Calculated properties

crystal  system  functional  remark  shortest bond from adsorbate C to surface Ru [Å]  shortest bond from adsorbate O to surface Ru [Å]  largest Ru-C bond length change upon adsorption [Å]  largest C-O bond length change upon adsorption [Å]  largest Δd(C-C) on adsorption [Å]
RuCpEt(CO)2 adsorbed on bare Ru(0001)  coverage 0.99 per nm², intact  r²SCAN+rVV10  at best metastable, as a reacted form is lower in r2SCAN+rVV10  2.04  2.13  0.146  0.102  0.021